Computed values

crystal; symmetry; case; theory; remark; result
an interstitial H2 molecule in amorphous In2O3; -; mean over sites beside voids; r2SCAN; "a learned potential made the glass; not checked against measurements"; lowest single-hop barrier (charge 0, H2 moves to another place) 0.70 eV
the reaction Hf(NH2)CpCl3* → Hf(NH2)CpCl2* + Cl* on Hf/N-terminated HfN(100); -; -; rev-vdW-DF2; -; "Hf-Cl distance in the transition state (breaking bond) 3.18 Å; magnitude of the transition state's imaginary frequency (rigid slab) 84 cm-1; net Bader charge on the adsorbate in the transition state -1.21 e; zero-point correction to the forward barrier 0.00 eV"
bare α-quartz SiO2(0001), closed by siloxane bridges; -; Al atom (bonded to 3 Cl, and to O of the surface) of intact adsorbed AlCl3, coverage 0.70 per nm²; r²SCAN ΔSCF on r²SCAN+rVV10 geometries; "its lab check passed, but had no case like this; its calibration, in a metal, may not carry over"; core-level Al 2p3/2 binding energy (from the vacuum level of the adsorbate-free surface, calibrated to one measured line) 80.83 eV
gas-phase dissociative ionization e⁻ + InMe(OtBu) → InMe + OtBu⁺ (rearranged) + 2 e⁻; -; -; CCSD(T)//ωB97X-D3(BJ); not checked against measurements; thermochemical threshold energy at 0 K 7.93 eV
cubic ruthenium aluminide; Pm-3m, no. 221; vacancy-assisted Si migration, from substitutional Si on the Ru sublattice plus an Ru vacancy, the most stable pair having Si on an Al site; r2SCAN; "not checked against measurements; the host rearranges differently round the pair and the lone vacancy"; solute-vacancy binding energy (positive if they attract) 1.26 eV
amorphous In-Ga oxide (In:Ga = 2:1); -; "O atom (neighbours In at 2.11 Å (which has 5 O), In at 2.12 Å (6 O), In at 2.29 Å (5 O), In at 2.57 Å (6 O); 2.57 Å from the defect) at an O vacancy (charge 0; the missing O was bonded to 3 In; nearest metals In at 1.6 Å, In at 1.9 Å, In at 2.3 Å, In at 3.3 Å and In at 3.5 Å)"; HSE06 ΔSCF on r²SCAN geometries; "not checked against measurements; a learned potential made the glass"; core-level O 1s binding-energy shift (relative to its element's mean in the defect-free film) 0.00 eV
β-Si3N4(0001) with surface group densities of 6.0 nm⁻² for OH and 6.0 nm⁻² for NH; -; "etch step (*N)SiF3 + HF(g) → *NH + SiF4(g) (HF breaking the last Si-N back bond, with a neighbouring group of the surface as the proton's relay; once the site has reacted with 2 HF), computational cell spanning 1.50 nm² in the surface plane"; HSE06-D3(BJ)//r²SCAN+rVV10 with a CCSD(T) cluster correction; "r2SCAN+rVV10 missed its lab check on barriers; a lower path may exist; the surface is metastable, as it has a lower form"; "activation barrier (from the adsorbed state) 2.19 eV; transition-state energy (relative to the separated reactants) 1.67 eV; reverse barrier (from the adsorbed products) 2.58 eV"
3C-silicon carbide; F-43m, no. 216; Si vacancy neighboring C on the Si site (V(Si)–C(Si)), most stable configuration of each charge state; r2SCAN; "the spin is unsure; not checked against measurements"; "relaxation volume (charge -1, Fermi level at the valence band top) -7.3 Å³; relaxation volume (charge -1, Fermi level at the conduction band bottom) -6.9 Å³; slope of the formation energy with tensile biaxial strain in the (001) plane (charge -1, Fermi level at the valence band top, minimum over orientations) 87 meV/%; slope of the formation energy with tensile biaxial strain in the (001) plane (charge -1, Fermi level at the valence band top, maximum over orientations) 166 meV/%; slope of the formation energy with tensile strain under uniaxial stress along [110] (charge -1, Fermi level at the valence band top, minimum over orientations) 20 meV/%; slope of the formation energy with tensile strain under uniaxial stress along [110] (charge -1, Fermi level at the valence band top, maximum over orientations) 99 meV/%"
O vacancy with added 2 H near the interface of amorphous Al2O3 on SnO(001); -; 1.1 Å from interface 1 on the amorphous Al2O3 side; HSE06+D3(BJ); "one site in one model; not checked against measurements"; "binding energy (positive if bound) relative to 2 separate atoms of interstitial H 4.9 Å into the amorphous Al2O3 (Fermi level at the VBM of SnO) 0.02 eV; binding energy (positive if bound) relative to 2 separate atoms of interstitial H 4.9 Å into the amorphous Al2O3 (Fermi level at mid-gap of SnO) 0.26 eV; binding energy (positive if bound) relative to 2 separate atoms of interstitial H 4.9 Å into the amorphous Al2O3 (Fermi level at the CBM of SnO) 0.51 eV"
wurtzite ZnO; P63mc; Li on Zn's site next to Na on Zn's site, charge -1, spin 1/2, about C1 symmetry, nucleus: Na with 4 O at 2.15 to 2.28 Å, part of the defect, 2.28 Å from the atom with the most spin; r²SCAN on HSE06 geometries; the isotropic part lacks core polarization; "isotropic ²³Na hyperfine coupling a -8.54 MHz; axial ²³Na hyperfine coupling b (A∥ = a + 2b) 4.08 MHz"
amorphous InGaZnO_x (In/Ga/Zn molar ratio 2/3/1); -; "O atom (bonded to 2 Ga and 1 Zn; 2.88 Å from the defect) at interstitial H (charge -1; as H on metal; nearest metals In at 1.8 Å, Zn at 1.9 Å, Ga at 2.3 Å, In at 2.6 Å and In at 3.5 Å)"; r2SCAN; "such values missed their lab check; a learned potential made the glass; usually not the lowest form at this charge; includes a lasting rearrangement of the glass"; "quadrupole coupling C_Q of ¹⁷O 5.54 MHz; field-gradient asymmetry η 0.76"
vacancy-compensated Er-doped Pca2₁ HfO2, Er on 6.25% of cation sites and vacancies on 1.56% of O sites; -; (111) film, -2% biaxial strain, Hf30Er2O63 SQS cell, homogeneous polarization switching via the tetragonal phase; r²SCAN+rVV10; "this method missed its lab check; real films switch at far lower fields"; "intrinsic coercive field from the path's steepest slope (forward) 12.8 MV/cm; intrinsic coercive field from the path's steepest slope (backward) 11.0 MV/cm"